Calculations on the reaction Si-CH3 + NH3 → Si-NH2 + CH4 of one molecule with one Si-CH3 bond in low-k organosilicate glass (SiCOH) with a 2:3 CH3:Si ratio (Si27C18O45H54 supercell) (at one 1.83 Å bond picked as typical, with the attacked Si bonded to 3 O and 1 C, and the leaving C to 3 H and 1 Si at angles of 108°, 111° and 113° to the bond) with rev-vdW-DF2 on r2SCAN+rVV10 geometries (remark: not checked against measurements; the glass is a bond-switching model) yield an energy of the unreacted molecule adjacent to the bond vs. the isolated molecule and guest-free glass of -0.19 eV. With r2SCAN on r2SCAN+rVV10 geometries, we obtain for the reaction Si-CH3 + H2O → Si-OH + CH4 of one molecule with one Si-CH3 bond in amorphous carbon-doped silicon oxide (SiCOH) with a methyl/Si molar ratio of one third (represented by Si30C10O55H30) (at one 1.83 Å bond picked for a low product, with the attacked Si bonded to 3 O and 1 C, and the leaving C to 3 H and 1 Si at angles of 109°, 112° and 113° to the bond) (remark: not checked against measurements; the glass is a bond-switching model) an energy of the unreacted molecule adjacent to the bond vs. the isolated molecule and guest-free glass of 0.11 eV. Calculations on the reaction Si-CH3 + HCl → Si-Cl + CH4 of one molecule with one Si-CH3 bond in Si22C22O33H66 model of organosilicate glass (SiCOH) with a methyl-to-silicon ratio of 1 (at one 1.84 Å bond picked as typical, with the attacked Si bonded to 3 O and 1 C, and the leaving C to 3 H and 1 Si at angles of 111°, 111° and 111° to the bond) with PBE0-D3(BJ) on r2SCAN+rVV10 geometries (remark: not checked against measurements; the glass is a bond-switching model) yield an energy of the unreacted molecule adjacent to the bond vs. the isolated molecule and guest-free glass of -0.49 eV. With r2SCAN+rVV10, we obtain for the reaction Si-N + H2O → Si-OH + H-N of one molecule with one Si-N bond in amorphous Si40O40N18C10H14 cell representing SiOCN with 11 at.% H (at one 1.73 Å bond picked for a low transition state, with the attacked Si bonded to 2 O, 1 N and 1 C, and the leaving N to 3 Si at angles of 107° and 135° to the bond) (remark: not checked against measurements; the glass is a bond-switching model) an energy of the unreacted molecule adjacent to the bond vs. the isolated molecule and guest-free glass of -0.53 eV. Calculations on the reaction Si-O + HF → Si-F + H-O of one molecule with one Si-O bond in amorphous MgSiO3 (at one 1.59 Å bond picked for a low transition state, with the attacked Si bonded to 4 O, and the leaving O to 1 Si and 2 Mg at angles of 90° and 135° to the bond) with r2SCAN on r2SCAN+rVV10 geometries (remark: not checked against measurements; a learned potential made the glass; other bonds change too; the search is unsure in glasses with a metal; counted from a lower form of the glass) yield an energy of the unreacted molecule adjacent to the bond vs. the isolated molecule and guest-free glass of -0.94 eV. Calculations on the reaction Si-N + H2O → Si-OH + H-N of one molecule with one Si-N bond in amorphous Si28B24N54C8H10 cell representing SiBCN with 8 at.% H (at one 1.72 Å bond picked as typical, with the attacked Si bonded to 3 N and 1 C, and the leaving N to 1 B and 2 Si at angles of 108° and 117° to the bond) with r2SCAN+rVV10 (remark: not checked against measurements; the glass is a bond-switching model; other bonds change too; this glass's gap and easiest reactions may be those of defects) yield an energy of the unreacted molecule adjacent to the bond vs. the isolated molecule and guest-free glass of 1.83 eV. With PBE0-D3(BJ) on r2SCAN+rVV10 geometries, we obtain for the reaction Si-H + HCl → Si-Cl + H2 of one molecule with one Si-H bond in Si36N22C28H54 model of a-SiCN:H at 39 at% H (at one 1.5 Å bond picked for a low transition state, with the attacked Si bonded to 1 H, 2 N and 1 C, and the leaving H to 1 Si) (remark: not checked against measurements; the glass is a bond-switching model) an energy of the unreacted molecule adjacent to the bond vs. the isolated molecule and guest-free glass of 0.26 eV. Calculations on the reaction Si-N + H2O → Si-OH + H-N of one molecule with one Si-N bond in hydrogenated amorphous silicon nitride (SiN:H) with 20% H (modelled as Si44N62H26) (at one 1.76 Å bond picked as typical, with the attacked Si bonded to 4 N, and the leaving N to 3 Si at angles of 120° and 122° to the bond) with r2SCAN on r2SCAN+rVV10 geometries (remark: not checked against measurements; the glass is a bond-switching model) yield an energy of the unreacted molecule adjacent to the bond vs. the isolated molecule and guest-free glass of -0.14 eV. Calculations on the reaction B-O + H2 → B-H + H-O of one molecule with one B-O bond in borophosphosilicate glass (BPSG) with 3 B and 2 P atoms per 14 Si atoms (Si28B6P4O75 cell) (at one 1.36 Å bond picked for a low product, with the attacked B bonded to 3 O, and the leaving O to 1 B and 1 Si at an angle of 149° to the bond) with r2SCAN on r2SCAN+rVV10 geometries (remark: not checked against measurements; the glass is a bond-switching model) yield an energy of the unreacted molecule adjacent to the bond vs. the isolated molecule and guest-free glass of -0.02 eV. With rev-vdW-DF2 on r2SCAN+rVV10 geometries, we obtain for the reaction Si-F + H2O → Si-OH + HF of one molecule with one Si-F bond in fluorine-doped silicate glass (SiOF) with 7 at% F (Si36F8O68 supercell) (at one 1.59 Å bond picked for a low transition state, with the attacked Si bonded to 1 F and 3 O, and the leaving F to 1 Si) (remark: not checked against measurements; the glass is a bond-switching model) an energy of the unreacted molecule adjacent to the bond vs. the isolated molecule and guest-free glass of -0.31 eV. With rev-vdW-DF2 on r2SCAN+rVV10 geometries, we obtain for the reaction Si-H + HF → Si-F + H2 of one molecule with one Si-H bond in hydrogenated amorphous silicon carbide (a-SiC:H, 42 at.% H, Si40C44H60 cell) (at one 1.49 Å bond picked for a low transition state, with the attacked Si bonded to H at 1.49, C at 1.86, C at 1.90 and C at 1.92 Å, and the leaving H to 1 Si) (remark: not checked against measurements; the glass is a bond-switching model) an energy of the unreacted molecule adjacent to the bond vs. the isolated molecule and guest-free glass of -0.35 eV. With r2SCAN+rVV10, we obtain for the reaction Si-H + NH3 → Si-NH2 + H2 of one molecule with one Si-H bond in hydrogenated amorphous silicon carbonitride (SiCN:H) with 21% H (modelled as Si46N32C26H28) (at one 1.48 Å bond picked as typical, with the attacked Si bonded to 1 H, 1 N and 2 C, and the leaving H to 1 Si) (remark: not checked against measurements; the glass is a bond-switching model; this glass's gap and easiest reactions may be those of defects) an energy of the unreacted molecule adjacent to the bond vs. the isolated molecule and guest-free glass of -0.41 eV.